AcBbA BcCaB → AcBbA CaAbC slide of an α-In2Se3-type Al2Te3 bilayer, upper layer fourfold side down, lower fourfold side up, bottom-up stacking notation, uppercase anions; r2SCAN+rVV10 (remark: not checked against measurements); 2D elastic constant C11 of one layer: 85.0 N/m; 2D elastic constant C12 of one layer: 28.7 N/m
antiparallel-stacked CdBr2 bilayer (interlayer sliding, AbC AcB → AbC BaC), bottom-up stacking notation, uppercase anions; r2SCAN+rVV10 (remark: not checked against measurements); 2D elastic constant C11 of one layer: 32.0 N/m; 2D elastic constant C12 of one layer: 10.7 N/m